{"formula": "Ca₆Mg₂P (calcium magnesium phosphide)", "sg": "Fm-3m, #225", "xc": "r²SCAN", "electronic DOS at the Fermi energy [per eV per atom]": 0.77}
{"formula": "AuSb₂As₂", "sg": "C2/m, #12", "xc": "r²SCAN+rVV10", "electronic DOS at the Fermi energy [per eV per atom]": 0.30}
{"formula": "Ti3WMo2B4", "sg": "Amm2", "xc": "r²SCAN", "electronic DOS at the Fermi energy [per eV per atom]": 0.34}
{"formula": "V₅Mo₄Re intermetallic", "sg": "P4/mmm, #123", "xc": "r²SCAN", "electronic DOS at the Fermi energy [per eV per atom]": 0.54}
{"formula": "Ca₄Mg₃Cu₂ intermetallic", "sg": "C2/m, #12", "xc": "r²SCAN", "electronic DOS at the Fermi energy [per eV per atom]": 0.64}
{"formula": "PbV₆O₁₁ (lead vanadium oxide)", "sg": "C2/m, #12", "xc": "r²SCAN+U", "electronic DOS at the Fermi energy [per eV per atom]": 0.073}
{"formula": "La2Fe2Si2B", "sg": "C2/m", "xc": "r²SCAN", "electronic DOS at the Fermi energy [per eV per atom]": 0.37}
{"formula": "CaPt₂Zn₅ intermetallic", "sg": "Immm, #71", "xc": "r²SCAN", "electronic DOS at the Fermi energy [per eV per atom]": 0.37}
{"formula": "Ni6AuZn5", "sg": "P2/m", "xc": "r²SCAN", "electronic DOS at the Fermi energy [per eV per atom]": 0.34}
{"formula": "BaPd₃AsP", "sg": "Cmcm, #63", "xc": "r²SCAN", "electronic DOS at the Fermi energy [per eV per atom]": 0.43}
{"formula": "Sr2Au4Sn3Ge", "sg": "P-4m2", "xc": "r²SCAN", "electronic DOS at the Fermi energy [per eV per atom]": 0.36}
{"formula": "La₂Cu₄AlSi₃ (lanthanum copper aluminum silicide)", "sg": "P-4m2, #115", "xc": "r²SCAN", "electronic DOS at the Fermi energy [per eV per atom]": 0.35}
{"formula": "LaScRhSi2", "sg": "I-4m2", "xc": "r²SCAN", "electronic DOS at the Fermi energy [per eV per atom]": 0.52}
{"formula": "MnCuZn₂ intermetallic", "sg": "Fm-3m, #225", "xc": "r²SCAN", "electronic DOS at the Fermi energy [per eV per atom]": 0.34}
{"formula": "RhAuZn₆ intermetallic", "sg": "Fmmm, #69", "xc": "r²SCAN", "electronic DOS at the Fermi energy [per eV per atom]": 0.33}
{"formula": "Sc₂Pt₄Ga₃ intermetallic", "sg": "C2/m, #12", "xc": "r²SCAN", "electronic DOS at the Fermi energy [per eV per atom]": 0.26}